DFT results

When EtOH adsorbed on bare TiN(111), ending in Ti (coverage 1.08 per nm², intact) is calculated with rev-vdW-DF2 (remark: at best metastable, as a reacted form is lower in r2SCAN+rVV10), the minimum O-Ti distance between adsorbate O and surface Ti is 2.30 Å.